Q: What does the study of adsorption in HSE06 (starting from r2SCAN+rVV10's structures) give for a (110) slab of tetragonal TlIn7P8 (space group P-42m) (remark: on one of two sides that nearly tie)?
A: The adsorption energy E_ads of O at the HSE06 level is 0.94 eV and the ΔΔE_ads(O − S) from HSE06 hybrid DFT is 0.98 eV.